First-principles data

crystal	symmetry	case	theory	remark	result
monoclinic Ga3Ir2La2Sb3	Cm, monoclinic	-1% (001) biaxial strain	rSCAN	-	electronic density of states near the Fermi level (within about 0.2 eV) 0.333 states/eV per atom
monoclinic SiHfCN	Cm, monoclinic	-	PBE	doubtful	electronic density of states near the Fermi level (within about 0.2 eV) 0.120 states/eV per atom
MnP-type tungsten phosphide	-	+2.25% (001) biaxial strain	PBEsol	-	electronic density of states near the Fermi level (within about 0.2 eV) 0.457 states/eV per atom
orthorhombic indium antimonide	Pmmn, orthorhombic	-	PBE+D3(BJ)	-	electronic density of states near the Fermi level (within about 0.2 eV) 0.423 states/eV per atom; Fermi velocity averaged over the Fermi surface 10.23 10⁵ m/s
tetragonal Pd4Se	P-421c, tetragonal	+1.5% [001] uniaxial strain, lateral dimensions fixed	r2SCAN	-	electronic density of states near the Fermi level (within about 0.2 eV) 0.470 states/eV per atom; energy relative to the unstrained structure 1.917 meV/atom; σ_uniaxial (tensile > 0) 2.545 GPa
SnNbSe2Te2	-	two-dimensional crystal, strained +4.8% along both in-plane axes	PBE	-	electronic density of states near the Fermi level (within about 0.2 eV) 0.447 states/eV per atom; energy relative to the unstrained structure 30.17 meV/atom; mean in-plane stress (σ_xx + σ_yy)/2 (negative in compression) 1.959 N/m
cubic MnCrLa2S6	Fm-3m, cubic	-	PBEsol	-	electronic density of states near the Fermi level (within about 0.2 eV) 0.329 states/eV per atom; spin polarisation near the Fermi level 51.56 %; highest spin magnetic moment among all atomic sites 3.175 μ_B
tetragonal AgZrGe	I4/mmm, tetragonal	under uniaxial strain of +1% in the [110] direction	PBEsol	-	electronic density of states near the Fermi level (within about 0.2 eV) 0.288 states/eV per atom; energy relative to the unstrained structure 1.365 meV/atom; σ_uniaxial (tensile > 0) 2.569 GPa